r²SCAN+rVV10 gives SiH2(NHtBu)2 adsorbed on Si(100)-(2×1), with one OH and one H on each dimer, and every OH on the same side of the row (coverage 0.42 × 10¹⁴ cm⁻², molecular state) (remark: not checked against measurements) an adsorption energy (negative if bound) of -0.98 eV.
transition-state theory on HSE06-D3(BJ)//r²SCAN+rVV10 gives tetrakis(dimethylamido)hafnium adsorbed on a full inhibitor layer of ethanol (bound by EtOH + OH* → C2H5O* + H2O; 5.6 per nm²) on Cu2O(100) slab with 5.6 bridge-bonded OH per nm² (native Cu oxide model) (cell footprint 1.43 nm², gas pressure set to 10 Pa) (remark: not checked against measurements; with estimated vibrations) a log10 of the equilibrium fractional coverage by the intact molecule, ignoring reactions (250 °C) of -9.9.